Simulation summary

| Crystal | Space group | Theory | Remark | Result |
|---|---|---|---|---|
| Cl4 K1 Mg1 Rb1 | #107 | PET-OMat-S (machine-learned potential) | without LO-TO splitting | highest Γ-point phonon frequency 258 cm⁻¹ |
| C1 N1 Nb4 | #12 | PBEsol | - | formation enthalpy -0.77 eV per atom |
| Rb1 Sb1 Te2 | #166 | rSCAN | - | average volume per atom 37.7 Å³ per atom |
| Al1 As1 H1 Rb1 | #156 | optPBE-vdW | - | formation enthalpy -0.55 eV per atom |